Calculated properties

Formula	Symmetry	Functional	Result
Cu2Se4TiZn	Pmn2_1	r²SCAN	cell volume per atom 22.0 Å³ per atom
Rh3SbZn2(11-20) surface	P-3m1	RPA, on RPBE's structures	H adsorption energy (RPA) -0.46 eV; RPA adsorption energy of CO -1.38 eV; E_ads(H) − E_ads(CO) (RPA) 0.92 eV